Simulation summary

C3 Hf4 in R-3m
functional: HSE06
atomic volume: 14.3 Å³/atom

LiTiRhPb in F-43m
functional: PET-OMat-S (machine-learned potential)
VRH shear modulus G: 40.66 GPa
Hill-averaged Young's modulus: 109.4 GPa
C11: 152.0 GPa
C12: 100.5 GPa
C44: 55.19 GPa
Poisson's ratio from the Hill-averaged bulk and shear moduli: 0.345